Simulation summary

Formula & Space group & Theory & Remark & E$_f$ [eV per atom] & observed \\
\hline
Rh3Sn & I4/mmm & HSE & doubtful: it includes the strain energy of another functional's geometry & -0.41 & - \\
HfN$_4$Ti$_3$ & I4/mmm & r²SCAN+D3(BJ) & - & -1.98 & - \\
Cu$_2$I$_4$RbTl & I222 & SevenNet-0 (machine-learned potential) & - & -0.69 & - \\
NbRe3 & P42/mmc & r²SCAN+SOC & - & -0.04 & - \\
CdSe$_2$Sn & P$\bar{4}$m2 & SCAN & doubtful: it includes the strain energy of another functional's geometry & -0.37 & - \\
LaSeSnY & R3m & GGA-PBEsol & - & -1.33 & - \\
RuIrGa2 & P4/mmm & HSE & doubtful: it includes the strain energy of another functional's geometry & -0.60 & - \\
MgMo2Si2 & P4/mbm & BLYP & - & -0.17 & - \\
BaSiF6 & Fm-3m & r²SCAN & - & -3.76 & BaSiF6 (R-3m): formation enthalpy = -2894 kJ/mol (298 K) \\
CuMo$_2$Ti & F$\bar{4}$3m & MACE-MPA-0 (machine-learned potential) & - & 0.05 & - \\
SnHgSeTe & P-6m2 & optB88-vdW & - & -0.08 & - \\
ILaO$_4$Sc$_2$ & P4/mmm & SCAN & doubtful: the cell isn't fully relaxed & -3.37 & - \\
MoP$_4$ & C2/c & TM & - & -0.35 & - \\
O$_8$SiSn$_3$ & P3 & GGA-PBEsol & - & -1.67 & - \\
B$_4$CaY & P6/mmm & PET-OMat-S (machine-learned potential) & - & -0.35 & - \\
KInO2 & P63/mmc & SevenNet-l3i5 (machine-learned potential) & - & -1.59 & - \\